hexagonal ordered W0.75Mo0.25S2 (space group P-6m2, no. 187), +1.2% biaxial strain parallel to (0001)
functional: GFN1-xTB (tight binding)
direction-averaged hole mass m_h (harmonic mean): 0.662 m0
ΔE vs. the undeformed cell: 3.408 meV atom⁻¹
half-trace of the in-plane stress tensor (compression negative): 2.604 GPa

ordered BaSn0.5Ge0.5S2, free-standing 2D crystal
functional: DFT (PBE)
direction-averaged hole mass m_h (harmonic mean): 0.296 m0

trigonal PbZnS2 (space group P3m1, no. 156)
functional: SCAN
direction-averaged hole mass m_h (harmonic mean): 0.607 m0

tetragonal Pb2HfSnO6 (space group P4/mmm, no. 123), external pressure of 5 GPa
functional: DFT (PBEsol)
direction-averaged hole mass m_h (harmonic mean): 0.476 m0

GeBr4 (space group P21/c), at 2 GPa
functional: r²SCAN+D3(BJ)
remark: doubtful
direction-averaged hole mass m_h (harmonic mean): 1.083 m0

K3SbTe4 (space group R3c)
functional: DFT (PBE)
direction-averaged hole mass m_h (harmonic mean): 0.945 m0

tetragonal K2Zn6O7 (space group P4_2/mnm, no. 136)
functional: DFT (PBEsol)
remark: doubtful
direction-averaged hole mass m_h (harmonic mean): 1.073 m0

fluorite CdF2
functional: vdW-DF-C09
direction-averaged hole mass m_h (harmonic mean): 2.708 m0

BaCaZr2O6 (space group I-42m), on the lattice of BaSrZr2O6
functional: DFT (r2SCAN)
remark: doubtful
direction-averaged hole mass m_h (harmonic mean): 1.450 m0

tetragonal CsLi2CuO2 (space group I4/mmm, no. 139)
functional: DFT (PBEsol)
remark: doubtful
direction-averaged hole mass m_h (harmonic mean): 2.646 m0

monoclinic ordered CdS0.25Se0.75 (space group Cm, no. 8), +2% strain applied along the [010] axis
functional: DFT (PBEsol)
direction-averaged hole mass m_h (harmonic mean): 0.187 m0
ΔE vs. the undeformed cell: 1.408 meV atom⁻¹
uniaxial stress (tension positive): 0.876 GPa

orthorhombic ordered Na0.5Li0.5MgF3 (space group Amm2, no. 38)
functional: optB88-vdW
remark: doubtful
direction-averaged hole mass m_h (harmonic mean): 2.478 m0

tetragonal ordered Sc0.5In0.5N (space group I4_1/amd, no. 141)
functional: DFT (PBEsol)
direction-averaged hole mass m_h (harmonic mean): 0.547 m0

vaterite CaCO3 (Ama2 model), +1% biaxial strain parallel to (001)
functional: DFT (PBE)
remark: doubtful
direction-averaged hole mass m_h (harmonic mean): 2.983 m0

tetragonal Ca2PbP2 (space group P-4m2, no. 115)
functional: DFT (PBE)
remark: doubtful: the gap is so narrow that the bands may be inverted
direction-averaged hole mass m_h (harmonic mean): 0.387 m0

orthorhombic ordered W0.25Mo0.75S2 (space group Imm2, no. 44), (010) in-plane biaxial strain of +2%, no out-of-plane cell relaxation
functional: GFN1-xTB (tight binding)
direction-averaged hole mass m_h (harmonic mean): 1.217 m0

GeSi5C5Sn (space group R3), -1% biaxial strain in the (0001) plane
functional: DFT (PBEsol)
direction-averaged hole mass m_h (harmonic mean): 0.605 m0
ΔE vs. the undeformed cell: 3.645 meV atom⁻¹
half-trace of the in-plane stress tensor (compression negative): -4.622 GPa

GeScSbTe4, free-standing 2D crystal
functional: DFT-LDA
direction-averaged hole mass m_h (harmonic mean): 0.278 m0

orthorhombic GaAlBAs3 (space group C222_1, no. 20)
functional: WC
direction-averaged hole mass m_h (harmonic mean): 0.183 m0

CsHgSbSe3 (space group Cmc21), +1% biaxial strain in the (100) plane
functional: DFT-LDA
direction-averaged hole mass m_h (harmonic mean): 0.492 m0
ΔE vs. the undeformed cell: 0.690 meV atom⁻¹
half-trace of the in-plane stress tensor (compression negative): 0.395 GPa

tetragonal BaTiO3 (space group P4mm, no. 99), -1% strain applied along the [100] axis
functional: DFT (r2SCAN)
remark: doubtful
direction-averaged hole mass m_h (harmonic mean): 1.235 m0

tetragonal Li4NH (space group I4_1/a, no. 88), +2% biaxial strain parallel to (100)
functional: revPBE+D3(BJ)
direction-averaged hole mass m_h (harmonic mean): 2.387 m0

orthorhombic GeSi2N4 (space group Imma, no. 74)
functional: r²SCAN+rVV10
direction-averaged hole mass m_h (harmonic mean): 0.689 m0

tetragonal ordered In0.5Al0.5Sb (space group P-4m2, no. 115)
functional: DFT-LDA
direction-averaged hole mass m_h (harmonic mean): 0.088 m0